compound & space group & system & theory & remark & emission linewidth at 0 K for hole capture by the -3 charge state [eV] \\
\hline
monoclinic HfO2 & P21/c & As on Hf's site, net spin 1 μB at charge -2 and 0 μB at charge -3 & r²SCAN & one charge is never the lowest (negative U); the same atoms are lower as another defect; the host also self-traps holes; such values missed their lab check & 0.48 \\